Heusler MnCo2Si (Fm-3m), Ag substituting for Si, 1 in 8 | PBEsol+DMFT | largest lasting moment of a d shell in the paramagnet: 3.376 μB | largest instantaneous moment of a d shell: 3.562 μB
orthorhombic As1 Ba2 P1 Pt4 (No. 22) | LDA | density of states within about 0.4 eV of the Fermi level: 0.406 states/eV per atom
rhombohedral Cd2 Hg2 Mg1 Te5 (No. 160), (11-20)-oriented surface, 4.6 Å slab | GGA-PBEsol | theoretical band gap: 1.80 eV
orthorhombic Au3 Pt5 Ti1 (No. 44) | EAM (force field) | bulk modulus: 207 GPa
tetragonal Mg1 Pd14 V1 (No. 123), substitutional silver on the palladium site (Ag(Pd)) (site 1 of 5), 1/28 substitution | MS0 (remark: doubtful) | net spin moment of the cell: 0.190 μB
trigonal Ag1 Cu3 Ti2 (No. 156), (11-20)-oriented surface, 5.4 Å slab | GGA-PBEsol | work function: 3.74 eV
orthorhombic Ge1 Si5 V1 W2 (No. 42), (100)-oriented surface, 4.5 Å slab | HISS | work function: 4.54 eV
orthorhombic Ba1 Ga2 Pd5 (No. 71) | SOGGA (remark: doubtful: it includes the strain energy of another functional's geometry) | formation energy: -0.59 eV/atom
ZrPtIn5 (P4/mmm), neutral In interstitial, 28-atom cell | HSE | density of states within about 0.4 eV of the Fermi level: 0.395 states/eV per atom
orthorhombic Mo2 S3 Se1 (No. 26), free-standing 2D crystal, 1L | r²SCAN+D3(BJ) (remark: doubtful) | electron affinity: 4.47 eV
Mn2Co8AlIn5 (P2/m) | SevenNet-0 (machine-learned potential) | bulk modulus: 144 GPa
orthorhombic Al1 In6 Sb7 (No. 44), neutral indium vacancy (V(In)) (site 2 of 3), supercell of 28 atoms | r²SCAN (remark: doubtful: the moment doesn't fit the electron count, so bands are partly filled on this k-mesh) | net spin moment of the cell: 0.729 μB | largest spin moment on one atom: 0.152 μB